* otherwise hydrogen-saturated 2×1 silicon (001) surface, band of the antisymmetric deformation of CH3 bonded to Si (2 modes per cell) at the reacting site after the step SiH3CH3(g) → SiH3* + CH3* (at the two atoms of one dimer (bare Si and bare Si)), supercell cross-section 2.4 nm²: rev-vdW-DF2 (remark: the product may have lower forms) intensity-weighted centroid of the harmonic frequencies 1397 1/cm
* alpha-cristobalite SiO2 (101) surface carrying 4.9 × 10¹⁴ single silanols/cm², band of the Si-O stretch of OH bonded to Si (mixed with the bend of OH bonded to Si; motion of the slab's own bonds; 9 modes per cell) at the reacting site before the step O-H* + Si(nPr)(OMe)3 → O-Si(nPr)(OMe)2* + MeOH, supercell cross-section 1.6 nm²: rev-vdW-DF2 (remark: such values missed their lab check in r2SCAN+rVV10) intensity-weighted centroid of the harmonic frequencies 899 1/cm
* β-Si3N4(0001) with NH2 and NH coverages of 6.0 and 6.0 nm⁻², band of the antisymmetric C-H stretch of CH3 bonded to C (2 modes per cell) at the reacting site after the step N-H* + Si(nPr)(OMe)3 → N-Si(nPr)(OMe)2* + MeOH, supercell cross-section 1.5 nm²: r2SCAN+rVV10 (remark: such values missed their lab check in r2SCAN+rVV10; the product may have lower forms) intensity-weighted centroid of the harmonic frequencies 3078 1/cm, anharmonic frequency (Morse estimate) 2948 1/cm, harmonic vibrational frequency upon H-to-D isotopic substitution 2279 1/cm
* amorphous InGaZnO4 slab bearing 6.9 OH per square nanometer of surface, band of the Ga-O stretch of OH bonded to two Ga (mixed with the In-O stretch of OH bonded to Ga and In; the lower in wavenumber of 2 such; one mode per cell) at the reacting site after the step O-GaMe2* + H2O → O-GaMe(OH)* + CH4 (earlier: GaMe3 binds at O-H and loses Me as CH4), supercell cross-section 1.2 nm²: PBEsol (remark: such values missed their lab check in r2SCAN+rVV10; one small patch, and a learned potential made the glass; the product may have lower forms; less sure, as it couples to atoms that were held) band position (harmonic approximation) 418 1/cm
* bare GaN(10-10), band of the antisymmetric deformation of CH3 bonded to N (the higher in wavenumber of 2 such; 2 modes per cell) at the reacting site after the step SiMe3(NMe2) → SiMe3* + NMe2*, supercell cross-section 1.0 nm²: r2SCAN+rVV10 (remark: the product may have lower forms) intensity-weighted centroid of the harmonic frequencies 1495 1/cm, harmonic vibrational frequency upon H-to-D isotopic substitution 1078 1/cm
* bare Mo(110), band of the symmetric Mo-N stretch of N bonded to C and three Mo (mixed with the motion of the slab's own bonds; one mode per cell) at the reacting site after the step NMe2* → NMe* + CH3* (earlier: NMe2 is adsorbed alone), 1.1 nm² cell: rev-vdW-DF2 (remark: such values missed their lab check in r2SCAN+rVV10; the product may have lower forms) band position (harmonic approximation) 405 1/cm
* bare Rh(111), band of the Rh-C stretch of C bonded to Ni, O and Rh (mixed with the skeletal bend at Ni bonded to three C and three Rh; one mode per cell) at the reacting site after the step Ni(CO)4 → Ni(CO)3* + CO*, 1.0 nm² cell: PBEsol (remark: such values missed their lab check in r2SCAN+rVV10; the product may have lower forms) band position (harmonic approximation) 451 1/cm
* clean Ru(0001), band of the in-plane vibration of H bonded to three Ru (mixed with the up-and-down vibration of H bonded to three Ru; the higher in wavenumber of 2 such; 3 modes per cell) at the reacting site before the step SiH2* → SiH* + H* (earlier: SiH4 dissociates at its bond to H, then the fragment gives H to the face), supercell cross-section 1.0 nm²: PBEsol (remark: such values missed their lab check in r2SCAN+rVV10; one H had left the Si atom beforehand, which the equation doesn't show) intensity-weighted centroid of the harmonic frequencies 776 1/cm